Computed values

wurtzite aluminium nitride [No. 186], point defect Os_{Al}, charge -1, spin 1, about C3v symmetry, nucleus: Al with 4 N at 1.88 to 1.90 Å, 5.42 Å from the atom with the most spin, mean of 3 alike / DD-PBE0 on HSE06 geometries (remark: the isotropic part lacks core polarization) / ²⁷Al Fermi contact coupling A_iso 1.90 MHz / ²⁷Al dipolar hyperfine coupling b (A∥ = a_iso + 2b) 0.19 MHz